Computed values

| compound | symmetry | case | functional | electron affinity (EA) [eV] |
|---|---|---|---|---|
| CuAlTeS | Cc | (110) facet, Te termination above Al, from the bulk band edges | DFT-HSE06 | 3.41 |